Compound; Symmetry; Case; measured; Functional; Remark; Result
Ir3Co5; Fmm2; under -3.6% of biaxial strain in the (100) plane ({11-20} on the underlying hexagonal axes); -; DFT-PBE; -; "density of states N(E) averaged over approximately E_F ± 0.4 eV 1.145 states/eV per atom; spin polarization near E_F -8.05 %; maximum atom-resolved spin moment 1.521 μB"
zinc-blende SiGe; F-43m; (110) surface, 7.9 Å film, hydrogen-capped; -; DFT (r2SCAN); -; ionization energy 4.77 eV
TiHf₂S₆; C2/m, No. 12; ultrathin sheet, number of layers: 1; -; DFT (LDA); -; electron affinity (EA) 5.83 eV
β-Si₃N₄ (0001) surface; P6₃/m, No. 176; film thickness 4.4 Å; -; DFT-PBE; -; ionization energy 5.84 eV
Ba₂SbVO₆; Fm3̄m, No. 225; -; -; DFT-PBEsol; -; maximum atom-resolved spin moment 1.781 μB
AlGaInSb₃ (112̄0) surface; P3m1, No. 156; film thickness 6.6 Å; -; hybrid DFT (HSE06); -; electron affinity (EA) 4.54 eV
ordered Hf₀.₅Zr₀.₅S₂; C2/m, No. 12; ultrathin sheet, number of layers: 1; -; CHGNet 0.3.0+D3(BJ) (machine-learned potential); -; energy of cleavage 0.35 J m⁻²
MnNa₂Cl₄; Pbam, No. 55; -; -; DFT (r2SCAN); -; maximum atom-resolved spin moment 4.404 μB
Bi₂YLaSe₄; P4/mmm, No. 123; -; -; DFT (LDA); doubtful; density of states N(E) averaged over approximately E_F ± 0.4 eV 0.583 states/eV per atom
Zr₃CN; R3c, No. 161; F-on-C substitution (F_C), sublattice concentration 1/6; -; r2SCAN+D3(BJ)-ATM; -; energy of substitution -2.70 eV
millerite (NiS); -; (112̄0) surface plane, film thickness 9.4 Å; -; DFT-PBEsol; -; vacuum work function 5.29 eV
OsGa3; P42/mnm; (001) surface, 13.5 Å film; -; DFT (r2SCAN); -; vacuum work function 4.74 eV
LaNaTe₂ (101̄0) surface; R3̄m, No. 166; film thickness 5.3 Å; -; DFT-PBEsol; -; surface energy per unit area 0.52 J m⁻²
wurtzite CdTe (112̄0) surface; -; film thickness 9.2 Å; CdTe (cubic, F-43m): electron affinity = 4.28 eV; PBEsol+D3; -; electron affinity (EA) 3.47 eV
Ni₂CoFe₃; P4/mmm, No. 123; -; -; DFT-PBEsol; -; "density of states N(E) averaged over approximately E_F ± 0.4 eV 1.013 states/eV per atom; spin polarization near E_F -27.84 %; maximum atom-resolved spin moment 2.586 μB"
ordered Zr₀.₅Ti₀.₅C (112̄0) surface; R3̄m, No. 166; film thickness 8.0 Å; -; DFT (LDA); -; vacuum work function 3.61 eV
Sn3Ge4Si3; Cm; Al substituting for Si (site 2 of 3), 1 in 9; -; LAK; doubtful: the k-mesh, or the interpolation on it, may be too coarse; energy of substitution 0.30 eV
PtSe2; -; neutral Se vacancy in a sheet, 36-atom cell, Pt-rich; -; DFT-PBE; -; formation enthalpy 1.30 eV
Ni₆Fe; C2/m, No. 12; -; -; EAM (force field); without LO-TO splitting; ω_max(Γ) 307 cm-1
SnGeSi; P3m1, No. 156; -; -; DFT (LDA); -; density of states N(E) averaged over approximately E_F ± 0.4 eV 0.078 states/eV per atom
FeCo; -; film with its surfaces parallel to the (110) planes, approximately 10 Å thick, with Ga on the outermost Fe sites; -; DFT (r2SCAN); -; net spin moment 1.64 μB/atom
AuCoAs2; P-3m1; (10-10) surface, 10.0 Å film; -; PET-OMat-S (machine-learned potential); -; surface energy per unit area 0.57 J m⁻²
Cr₂Nb₂CN; P4mm, No. 99; -; -; DFT-PBEsol; -; density of states N(E) averaged over approximately E_F ± 0.2 eV 0.428 states/eV per atom
Pb₂RbCsCl₃IBr₂; Pmm2, No. 25; -; -; DFT-PBEsol; -; average distance d_avg from Rb to the 10 nearest atoms 3.985 Å